DFT results

According to PBEsol ΔSCF on HSE06+D3(BJ) geometries, an S atom (bonded to 3 Mo at 2.36 to 2.37 Å; 3.2 Å from the defect's centre; 1.5 Å into the monolayer MoS2 from the other interface) at an S vacancy (charge -1; spin moment 1 μB; 1.6 Å into the monolayer MoS2 from the interface) in a stack of monolayer MoS2 capped with amorphous Al2O3 (remark: atoms' shifts narrowly missed their lab check; one small model of the interface; the mean of any spin-split line) has a S 2p core-level shift from the average line within undefected single-layer MoS2 of -0.48 eV.

According to r²SCAN ΔSCF, a vacancy of S next to interstitial H in 2H-MoS2 (P63/mmc) (2H polytype, at the measured lattice, charge +1, atom: S with 3 Mo at 2.39 to 2.41 Å, 4.0 Å from the defect) (remark: such values missed their lab check, which had only other elements; less sure, as charge may have moved towards the hole) has a ΔBE(S 2p) vs. defect-free bulk of 0.47 eV and a core-hole screening component of the sulfur 2p XPS chemical shift vs. the defect-free crystal of -0.04 eV.

At the HSE06 ΔSCF on r²SCAN geometries level, the As(Ga)–S(As) center in cubic gallium(III) arsenide (charge +1, atom: S with 3 Ga at 2.35 to 2.36 Å, part of the defect) (remark: such values missed their lab check, which had only other elements; one k-point can split like atoms by about 0.3 eV) shows a S 2p binding energy minus that of sulfur substituting for arsenic in charge state +1 of -0.88 eV.